DFT results

Q: What does r²SCAN give for Mg3Pb3P2TeO14 in P321?
A: The theoretical widest gap in the density of states around E_F is 3.916 eV and the theoretical HOMO-LUMO gap is 3.916 eV.
Experimentally, Mg3Pb3P2TeO14 (P321) has a band gap of 4.96 eV (trigonal).

Task: estimate the PBE0 result for WSnO4 in P213.
Answer: theoretical widest gap in the density of states around E_F 5.335 eV and theoretical HOMO-LUMO gap 5.335 eV
Experimentally, WSnO4 (P213) has a band gap of 2.7 eV (β (cubic), direct, approximate).